formula & symmetry & system & theory & remark & result \\
\hline
TaCoSr$_2$O$_6$ & No. 225 & n-type conduction & r2SCAN+U+SOC & - & Seebeck coefficient at 600 K (doping 1e+18 per cm³) -732 μV/K; Seebeck coefficient at 600 K (doping 1e+19 per cm³) -534 μV/K; Seebeck coefficient at 600 K (doping 1e+20 per cm³) -336 μV/K; Seebeck coefficient at 600 K (doping 1e+21 per cm³) -143 μV/K \\
RbBe2(BO3)F2 & R-3c & holes & r2SCAN+SOC & - & Seebeck coefficient at 600 K (doping 1e+18 per cm³) 787 μV/K; Seebeck coefficient at 600 K (doping 1e+19 per cm³) 588 μV/K; Seebeck coefficient at 600 K (doping 1e+20 per cm³) 390 μV/K; Seebeck coefficient at 600 K (doping 1e+21 per cm³) 196 μV/K \\
SrB$_2$S$_4$ & No. 148 & holes & HSE06+SOC & - & Seebeck coefficient at 600 K (doping 1e+18 per cm³) 766 μV/K; Seebeck coefficient at 600 K (doping 1e+19 per cm³) 568 μV/K; Seebeck coefficient at 600 K (doping 1e+20 per cm³) 370 μV/K; Seebeck coefficient at 600 K (doping 1e+21 per cm³) 176 μV/K \\
Mg$_2$SiO$_4$ (magnesium orthosilicate) & No. 36 & holes & r2SCAN+SOC & - & Seebeck coefficient at 600 K (doping 1e+18 per cm³) 798 μV/K; Seebeck coefficient at 600 K (doping 1e+19 per cm³) 600 μV/K; Seebeck coefficient at 600 K (doping 1e+20 per cm³) 402 μV/K; Seebeck coefficient at 600 K (doping 1e+21 per cm³) 208 μV/K \\
AgInS2 & Pna21 & electrons & HSE06+SOC & - & Seebeck coefficient at 600 K (doping 1e+18 per cm³) -358 μV/K; Seebeck coefficient at 600 K (doping 1e+19 per cm³) -174 μV/K; Seebeck coefficient at 600 K (doping 1e+20 per cm³) -55 μV/K \\
Sn$_2$SiS$_4$ & No. 14 & holes & r2SCAN+SOC & - & Seebeck coefficient at 600 K (doping 1e+18 per cm³) 702 μV/K; Seebeck coefficient at 600 K (doping 1e+19 per cm³) 504 μV/K; Seebeck coefficient at 600 K (doping 1e+20 per cm³) 308 μV/K; Seebeck coefficient at 600 K (doping 1e+21 per cm³) 122 μV/K \\
BiSb$_3$Te$_6$ & No. 166 & n-type conduction & r2SCAN+SOC & The undoped crystal's own electrons and holes change the coefficient by 10 μV/K or more up to 10¹⁹ per cm³ at 300 K, up to 10¹⁹ at 600 K and up to 10²⁰ at 900 K, and the second set's often at heavier doping and lower temperature too. Those values, of which some even have their sign reversed, hang on the gap, and on giving electrons and holes the same relaxation time. r2SCAN usually makes a gap too narrow. HSE06 gives these bands a gap of 0.14 eV & Seebeck coefficient at 600 K (doping 1e+18 per cm³) 50 μV/K; Seebeck coefficient at 600 K (doping 1e+19 per cm³) -29 μV/K; Seebeck coefficient at 600 K (doping 1e+20 per cm³) -98 μV/K; Seebeck coefficient at 600 K (doping 1e+21 per cm³) -61 μV/K \\
Bi$_2$TeO$_6$ & No. 14 & holes & r2SCAN+SOC & The holes are so heavy that they may hop rather than move in bands, which the calculation assumes & Seebeck coefficient at 600 K (doping 1e+18 per cm³) 854 μV/K; Seebeck coefficient at 600 K (doping 1e+19 per cm³) 655 μV/K; Seebeck coefficient at 600 K (doping 1e+20 per cm³) 457 μV/K; Seebeck coefficient at 600 K (doping 1e+21 per cm³) 258 μV/K \\